Simulation summary

crystal & space group & method & result \\
\hline
Ti$_{2}$Cr & I4/mmm & r2SCAN & ρλ along the worst axis 25.8 ×10⁻¹⁶ Ω m² \\
Sc$_{4}$MgPd$_{5}$ & P4/mmm & r2SCAN & DOS at the Fermi level 0.51 per eV per atom \\
Rh$_{2}$InSi & P4/mmm & r2SCAN & atomic volume 14.6 Å^3/atom \\
Ca$_{2}$Co$_{2}$Rh$_{3}$B$_{4}$ & Fmmm & r2SCAN & width of the photon-energy range with hyperbolic dispersion 0.00 eV; interband ε$_{2}$ averaged over 800–2500 nm 27 \\
K5Ti3F14 & P4/mnc & r2SCAN+U & compression modulus 32 GPa \\
C8H8EuNO9 & P-1 & r2SCAN+rVV10 & electron DOS effective mass 12 m_e; conduction-band effective DOS at 300 K 1e+21 cm⁻³; spacing of the two lowest conduction bands in the spin channel of the CBM 0.02 eV; absolute energy difference between the majority- and minority-spin conduction band edges 2.88 eV; hole mass 20 m_e; density-of-states mass m$_{d}$* for holes 7.8 m_e \\
K$_{3}$ScIn$_{2}$O$_{6}$ & C2/m & r2SCAN & average net Bader charge per K atom 0.82 e; average net Bader charge per Sc atom 2.10 e; average net Bader charge per In atom 1.87 e; average net Bader charge per O atom -1.38 e \\
KPdF$_{6}$ & R$\bar{3}$m & r2SCAN & μ_Pd 0.35 Bohr magnetons; μ_F 0.09 Bohr magnetons \\
K$_{3}$NaU$_{3}$S$_{8}$ & R$\bar{3}$m & r2SCAN+rVV10 & electron effective mass 4.50 m_e \\
CaNi$_{4}$Ge & Cmmm & r2SCAN & Ge quadrupolar coupling magnitude 34.7 MHz; maximum germanium nuclear quadrupole resonance (NQR) frequency 5.72 MHz \\
Y$_{3}$Pd$_{2}$Cu & P2$_{1}$/m & r2SCAN & C46 0.9 GPa \\
AcRu2Si2 & I4/mmm & r2SCAN & number of electrons in occupied 6d states per Ac atom 2.1; occupied Ac 6d band centre relative to E$_{F}$ -3.16 eV; number of electrons in occupied 5f states per Ac atom 0.5; occupied Ac 5f band centre relative to E$_{F}$ -3.23 eV; number of electrons in occupied 4d states per Ru atom 7.5; occupied Ru 4d band centre relative to E$_{F}$ -2.48 eV \\
C$_{10}$H$_{11}$ClN$_{2}$OS & P$\bar{1}$ & r2SCAN+rVV10 shifted to the HSE06 gap & lowest photon energy with direct absorption coefficient α$_{dir}$ ≥ 1 μm⁻¹ 4.11 eV; calculated absorption onset energy minus bandgap 0.09 eV; lowest photon energy with direct absorption coefficient α$_{dir}$ ≥ 10 μm⁻¹ 4.55 eV; optical absorption coefficient for vertical transitions at a wavelength of 589 nm 0.00 per μm; theoretical maximum power conversion efficiency of a 0.5 μm thick solar cell from direct absorption 0.0 % \\
Tl$_{2}$HgGeTe$_{4}$ & I$\bar{4}$2m & r2SCAN+rVV10 & effective mass of electrons in the (001) plane 0.16 m_e; electron effective mass along c 0.14 m_e \\
C$_{6}$H$_{8}$KN$_{5}$O$_{2}$ & C2/c & r2SCAN+rVV10 & bulk-to-shear modulus ratio 2.76; longitudinal speed of sound 3.94 km s⁻¹; transverse acoustic velocity 1.95 km s⁻¹; mean sound velocity v$_{m}$ 2.19 km s⁻¹; Debye temperature 297 K; minimum lattice thermal conductivity 0.90 W/(m K) \\
SrMg2ZnGa & I4mm & r2SCAN & interband ε$_{2}$ at 0.5 eV 33; interband ε$_{2}$ at 0.75 eV 19; interband ε$_{2}$ at 1 eV 19; interband ε$_{2}$ at 1.25 eV 18; interband ε$_{2}$ at 1.5 eV 19; interband ε$_{2}$ at 2 eV 16 \\
C$_{15}$H$_{12}$N$_{2}$O$_{4}$ & P$\bar{1}$ & r2SCAN+rVV10 & electron effective mass m$_{e}$* along the a direction 9.2 m_e \\
UPa3Rb3S8 & No. 166 & r2SCAN+rVV10 & ΔH$_{f}$ -1.76 eV/atom \\
La$_{2}$Pd$_{3}$AuSn$_{4}$ & P$\bar{4}$m2 & r2SCAN & N(E$_{F}$) with SOC 0.45 per eV per atom \\
EuRh$_{3}$Ge$_{7}$ & R$\bar{3}$c & r2SCAN & atomic volume 17.0 Å^3/atom \\
Fe$_{2}$CrAl & Fm$\bar{3}$m & r2SCAN & ΔH$_{f}$ 0.01 eV/atom \\
URuS$_{3}$ & Pnma & r2SCAN & ΔH$_{f}$ -1.31 eV/atom \\
Sr2SeBr2 & R-3m & r2SCAN+rVV10 shifted to the HSE06 gap & long-wavelength refractive index 1.90; ε$_{inf}$ 3.61; n at 589 nm 1.96; optical birefringence (λ → ∞) 0.033; birefringence at a wavelength of 589 nm 0.040; Abbe number 23 \\
Ca$_{2}$SnO$_{2}$S$_{2}$ & C2/m & r2SCAN & hole effective mass along [001] 0.71 m_e; b-axis hole effective mass 2.3 m_e; m$_{h}$* normal to the bc plane 23 m_e \\